Simulation summary

AgNO3 phase II was studied in r2SCAN meta-GGA, where its Ag 4d orbital occupancy per atom equals 9.9, its centre of gravity of the occupied Ag 4d states with respect to the top of the valence band equals -1.64 eV, its N 2p orbital occupancy per atom equals 1.8, its centre of gravity of the occupied N 2p states with respect to the top of the valence band equals -8.81 eV, its O 2p orbital occupancy per atom equals 4.5 and its centre of gravity of the occupied O 2p states with respect to the top of the valence band equals -4.41 eV.

Within r2SCAN meta-GGA, MoRu6Ga5 (Immm, No. 71) is found to have a Ga 4p orbital occupancy per atom of 2.1 and a barycentre of the filled part of the Ga 4p band referenced to the Fermi energy of -4.01 eV.

Ca2Ga (P-62m) was studied in r2SCAN meta-GGA, where its Ga 4s orbital occupancy per atom equals 1.7, its barycentre of the filled part of the Ga 4s band referenced to the Fermi energy equals -5.62 eV, its Ga 4p orbital occupancy per atom equals 3.5 and its barycentre of the filled part of the Ga 4p band referenced to the Fermi energy equals -0.95 eV.

Within r2SCAN meta-GGA, CaRuRhAs2 (I-4m2, No. 119) is found to have a Ru 4d orbital occupancy per atom of 7.5, a barycentre of the filled part of the Ru 4d band referenced to the Fermi energy of -2.83 eV, a Rh 4d orbital occupancy per atom of 8.3, a barycentre of the filled part of the Rh 4d band referenced to the Fermi energy of -3.34 eV, an As 4s orbital occupancy per atom of 1.7 and a barycentre of the filled part of the As 4s band referenced to the Fermi energy of -12.16 eV.

Within r²SCAN+rVV10, BaSnS3 (Pnma, No. 62) is found to have a Ba 5p orbital occupancy per atom of 6.0, a centre of gravity of the occupied Ba 5p states with respect to the top of the valence band of -11.92 eV, a Sn 5s orbital occupancy per atom of 1.2, a centre of gravity of the occupied Sn 5s states with respect to the top of the valence band of -7.83 eV, a Sn 5p orbital occupancy per atom of 2.0 and a S 3p orbital occupancy per atom of 4.9.

Within r2SCAN meta-GGA, TaIr2 (C2/m) is found to have a Ta 5d orbital occupancy per atom of 3.9, a barycentre of the filled part of the Ta 5d band referenced to the Fermi energy of -3.71 eV, an Ir 5d orbital occupancy per atom of 7.9 and a barycentre of the filled part of the Ir 5d band referenced to the Fermi energy of -3.64 eV.

Within r2SCAN meta-GGA, La8Ag (I4/mmm, No. 139) is found to have a La 5d orbital occupancy per atom of 2.3, a barycentre of the filled part of the La 5d band referenced to the Fermi energy of -0.95 eV, a La 4f orbital occupancy per atom of 0.1, a barycentre of the filled part of the La 4f band referenced to the Fermi energy of -0.64 eV, an Ag 4d orbital occupancy per atom of 9.8 and a barycentre of the filled part of the Ag 4d band referenced to the Fermi energy of -4.59 eV.

Within r²SCAN+rVV10, Rb2AuBi (Cmcm, No. 63) is found to have a Rb 4p orbital occupancy per atom of 6.0, a centre of gravity of the occupied Rb 4p states with respect to the top of the valence band of -12.20 eV, an Au 5d orbital occupancy per atom of 9.8, a centre of gravity of the occupied Au 5d states with respect to the top of the valence band of -3.57 eV, a Bi 6s orbital occupancy per atom of 1.8 and a centre of gravity of the occupied Bi 6s states with respect to the top of the valence band of -10.10 eV.

CrGa3 (P42/mnm) was studied in r2SCAN meta-GGA, where its Cr 3d orbital occupancy per atom equals 5.5, its centre of gravity of the occupied Cr 3d states with respect to the top of the valence band equals -1.52 eV, its Ga 4s orbital occupancy per atom equals 1.1, its centre of gravity of the occupied Ga 4s states with respect to the top of the valence band equals -5.85 eV, its Ga 4p orbital occupancy per atom equals 1.9 and its centre of gravity of the occupied Ga 4p states with respect to the top of the valence band equals -3.47 eV.

Ca3Ag2Ge4 (C2/m, No. 12) was studied in r2SCAN meta-GGA, where its Ag 4d orbital occupancy per atom equals 9.8, its barycentre of the filled part of the Ag 4d band referenced to the Fermi energy equals -5.20 eV, its Ge 4s orbital occupancy per atom equals 1.6, its barycentre of the filled part of the Ge 4s band referenced to the Fermi energy equals -8.51 eV, its Ge 4p orbital occupancy per atom equals 3.5 and its barycentre of the filled part of the Ge 4p band referenced to the Fermi energy equals -2.52 eV.

antiperovskite Sr3PN (Pm-3m, No. 221) was studied in r²SCAN+rVV10, where its P 3p orbital occupancy per atom equals 4.8, its centre of gravity of the occupied P 3p states with respect to the top of the valence band equals -1.69 eV, its N 2p orbital occupancy per atom equals 4.9 and its centre of gravity of the occupied N 2p states with respect to the top of the valence band equals -1.31 eV.

Within r²SCAN+rVV10, SrAs3 (C2/m, No. 12) is found to have an As 4s orbital occupancy per atom of 1.7, a barycentre of the filled part of the As 4s band referenced to the Fermi energy of -11.28 eV, an As 4p orbital occupancy per atom of 3.7 and a barycentre of the filled part of the As 4p band referenced to the Fermi energy of -3.53 eV.

HfPd7As2 (I4/mmm) was studied in r2SCAN meta-GGA, where its Hf 5d orbital occupancy per atom equals 2.7, its barycentre of the filled part of the Hf 5d band referenced to the Fermi energy equals -3.65 eV, its Pd 4d orbital occupancy per atom equals 9.2, its barycentre of the filled part of the Pd 4d band referenced to the Fermi energy equals -3.60 eV, its As 4s orbital occupancy per atom equals 1.6 and its barycentre of the filled part of the As 4s band referenced to the Fermi energy equals -12.25 eV.

Within r2SCAN meta-GGA, Na2AgPbF6 (R3, No. 146) is found to have a F 2p orbital occupancy per atom of 5.7 and a barycentre of the filled part of the F 2p band referenced to the Fermi energy of -3.72 eV.

La2NiRhSn4 (Amm2, No. 38) was studied in r2SCAN meta-GGA, where its La 5d orbital occupancy per atom equals 2.1, its barycentre of the filled part of the La 5d band referenced to the Fermi energy equals -2.22 eV, its La 4f orbital occupancy per atom equals 0.2, its barycentre of the filled part of the La 4f band referenced to the Fermi energy equals -1.52 eV, its Ni 3d orbital occupancy per atom equals 8.9 and its barycentre of the filled part of the Ni 3d band referenced to the Fermi energy equals -1.92 eV.

Rb3Sc2PuS6 (C2/m, No. 12) was studied in r²SCAN+rVV10, where its Rb 4p orbital occupancy per atom equals 6.0, its centre of gravity of the occupied Rb 4p states with respect to the top of the valence band equals -11.68 eV, its Sc 3d orbital occupancy per atom equals 1.5, its Pu 6d orbital occupancy per atom equals 2.1, its Pu 5f orbital occupancy per atom equals 5.3 and its centre of gravity of the occupied Pu 5f states with respect to the top of the valence band equals -0.55 eV.